Calculated properties

TiF3 adsorbed on Si-terminated C54-TiSi2(111) was studied in rev-vdW-DF2 (remark: this method missed its lab check on binding energies), where its harmonic ΔG_ads at 200 °C, 10 Pa equals -0.51 eV, its harmonic ΔG_ads at 300 °C, 10 Pa equals -0.26 eV and its harmonic ΔG_ads at 400 °C, 10 Pa equals -0.02 eV.
Within r2SCAN+rVV10//rev-vdW-DF2, SiF2 adsorbed on Si-terminated IrSi(011) (axes b < a < c) (remark: the same calculation in rev-vdW-DF2 missed its lab check on binding energies) is found to have a harmonic ΔG_ads at 200 °C, 10 Pa of -2.11 eV, a harmonic ΔG_ads at 300 °C, 10 Pa of -1.85 eV and a harmonic ΔG_ads at 400 °C, 10 Pa of -1.59 eV.
adsorbed SiH₂F₂ on Co/Si-terminated CoSi(100) was studied in optB88-vdW//rev-vdW-DF2 (remark: the same calculation in rev-vdW-DF2 missed its lab check on binding energies; some starts fell apart, so it may be short-lived), where its harmonic ΔG_ads at 200 °C, 10 Pa equals 0.04 eV, its harmonic ΔG_ads at 300 °C, 10 Pa equals 0.28 eV and its harmonic ΔG_ads at 400 °C, 10 Pa equals 0.52 eV.
Within r2SCAN+rVV10//rev-vdW-DF2, CH₂CHOH adsorbed on the Ru (0001) facet (remark: the same calculation in rev-vdW-DF2 missed its lab check on binding energies) is found to have a harmonic ΔG_ads at 200 °C, 10 Pa of -0.52 eV, a harmonic ΔG_ads at 300 °C, 10 Pa of -0.24 eV and a harmonic ΔG_ads at 400 °C, 10 Pa of 0.03 eV.